Computed values

ordered In₁.₅Al₀.₅PN [Amm2, No. 38] by PBE → density 4.976 g/cm³, mean distance to the nearest neighbour 2.211 Å, lattice constant a 3.727 Å, lattice constant b 7.717 Å, lattice constant c 10.71 Å, mean distance from the N site to its 4 nearest neighbours 2.200 Å
Ge₂Ga₂S₅ [P-3m1, No. 164] by rev-vdW-DF2 → density 4.241 g/cm³, mean distance to the nearest neighbour 2.526 Å, lattice constant a 3.661 Å, lattice constant c 15.01 Å, mean distance from the S site to its first shell of neighbours 2.600 Å
Ir₇GeSi [P3m1, No. 156] by PBE → density 17.42 g/cm³, mean distance to the nearest neighbour 2.457 Å, lattice constant a 4.242 Å, lattice constant c 8.845 Å, mean distance from the Ir site to its first shell of neighbours 2.829 Å
GeZrO₄ [R-3m, No. 166] by PBEsol → density 6.300 g/cm³, mean distance to the nearest neighbour 2.113 Å, lattice constant a 3.424 Å, lattice constant c 17.75 Å, mean distance from the Ge site to its 8 nearest neighbours 2.101 Å